## zinc-blende InP (space group F-43m), As at an interstitial site (As_{i})
HSE06 results
d_NN(As–P) at q = +3: 2.47 Å

## wurtzite GaN (space group P63mc), P on N's site next to interstitial N, charge -1, atom: Ga with 3 N at 1.93 to 1.96 Å and 1 P at 2.14 Å, 2.1 Å from the defect
r2SCAN results
QTAIM atomic charge of Ga in the ground state: 1.39 e
shift in the QTAIM atomic charge of Ga from its value in the defect-free crystal: -0.22 e

## wurtzite AlN, Zr at the Al position (Zr_{Al}), neutral spin-1/2 center, direction-averaged
r2SCAN + T-matrix and Boltzmann transport results
remark: this method missed its lab check; leaves out scattering by the defect's spin or reorientation; the change in the bonds probably reaches beyond the atoms calculated; the force constants are rough
defect concentration for a 10% reduction in lattice thermal conductivity at room temperature: 1.2e+18 cm^-3
defect concentration for a 50% reduction in lattice thermal conductivity at room temperature: 2.4e+19 cm^-3

## alpha-quartz SiO2, vacancy–vacancy defect pair (V_{O}–V_{O}), charge 0, atom: O with 2 Si at 1.61 Å, 5.3 Å from the defect
HSE06 ΔSCF on r2SCAN geometries results
remark: such values missed their lab check
E_B(O 1s) − E_B(O 1s, perfect crystal): -0.07 eV

## WSi2 (space group I4/mmm), C11b phase, strained along the (001) normal, no lateral cell relaxation
r2SCAN results
deformation energy ΔE at 1.2% strain in tension: 3.4 meV per atom
deformation energy ΔE at 3% strain in tension: 20.1 meV per atom
deformation energy ΔE at 6% strain in tension: 73.1 meV per atom
deformation energy ΔE at 9% strain in tension: 148.9 meV per atom

## a-InGaZnO (In:Ga:Zn = 3:1:2), In atom (bonded to 5 O; 3.50 Å from the defect) at interstitial H (charge -1; as H on metal; nearest metals In at 1.8 Å, Zn at 1.8 Å, In at 2.8 Å, Zn at 2.8 Å and Zn at 3.0 Å)
r2SCAN results
remark: not checked against measurements; a learned potential made the glass; usually not the lowest form at this charge; includes a lasting rearrangement of the glass; without the cell's charged background, about 0.2 eV higher per unit of positive charge; with the core hole its sign may differ
initial-state In 1s core-level binding energy shift relative to the In average in the defect-free film: 0.04 eV
defect-induced initial-state shift in the In 1s binding energy of the same atom: 0.18 eV

## isolated neutral Si–Rh atom pair, zero of energy at infinitely separated atoms, lowest electronic state obtained
scalar-relativistic r2SCAN results
remark: not checked against measurements
interaction energy ΔE_int at 0.2 Å: 11303.3 eV
interaction energy ΔE_int at 0.25 Å: 6926.2 eV
interaction energy ΔE_int at 0.3 Å: 4553.3 eV
interaction energy ΔE_int at 0.35 Å: 3170.9 eV
interaction energy ΔE_int at 0.4 Å: 2256.4 eV
interaction energy ΔE_int at 0.45 Å: 1612.9 eV

## (101) symmetric tilt grain boundary about the [010] axis in θ-CuAl2, with Mg replacing Cu, with 1.08 solute atoms per square nanometre
r2SCAN + Landauer transport results
remark: this method missed its lab check on pure metals' clean boundaries; a lower structure of the clean boundary exists; may not be converged
solute-induced increase in specific grain boundary resistance: 0.049 fΩ m²
specific resistance: 0.718 fΩ m²
⟨R⟩, average electron reflection probability: 41.2 %
Landauer conductance per unit area: 0.5740 ×10¹⁵ S/m²

## the aqueous cleavage of the Si-O bond of Si(OSiH3)F2-OSiH3 (a cluster model of SiO2) by OH⁻ with N(CH3)4⁺, 3 further explicit waters, etchant at 1 mol/L, its parts already together, associative path
r2SCAN-D4/SMD//B3LYP-D4 results
remark: this method missed its lab check
Gibbs free energy of the reactant complex relative to the separated reactants at 25 °C: 23.3 kJ mol⁻¹
Gibbs free energy of the first transition state (Si-O bond formation and H transfer) relative to the separated reactants at 25 °C: 34.1 kJ mol⁻¹
ΔG_IM relative to the sum of the isolated reactants (adduct intermediate, T = 25 °C): -55.2 kJ mol⁻¹
Gibbs free energy of TS2 (Si–O bond cleavage) relative to the separated reactants at 25 °C: 1.0 kJ mol⁻¹
free energy of the product complex with respect to the isolated reactants at 25 °C: -48.8 kJ mol⁻¹

## intermediate of the gas-phase ligand exchange NiCp2 + Al(CH3)3 → Ni(CH3)Cp + Al(CH3)2Cp, multiplicity = 3, bonds present: both old and new
PW6B95-D3(BJ)//ωB97X-D3(BJ) results
remark: not checked against measurements
enthalpy minus the summed enthalpies of the isolated reactants, all at 298 K: 10.0 kJ mol⁻¹

## chlorine incorporated in place of oxygen in a low-density amorphous InGaZnO4 network (mass density 4.75 g/cm³), O site, original bond lengths 1.83 Å (Ga), 2.00 Å (Zn), 2.06 Å (In)
r2SCAN results
remark: a learned potential made the glass; not checked against measurements; one site in one model; the ion has left its site, so it's more like an interstitial near a neutral vacancy
E_c − ε(+/-): -0.45 eV

## single Re atom on suspended 1H-MoS2 monolayer with a 21.8° 5-7 tilt grain boundary having S-S bonds
r2SCAN+rVV10 results
remark: this method missed its lab check; a second code binds it more weakly
E_bind at the most favourable binding site, free-atom reference, positive when bound: 8.04 eV